Simulation summary

The (01-12) surface of Zr3N2 (space group R-3c) was studied in r2SCAN+rVV10, where its surface energy equals 2.26 J/m2. Within HSE06, ZnAlON (space group Pmc21) is found to have a formation energy of -1.58 eV/atom.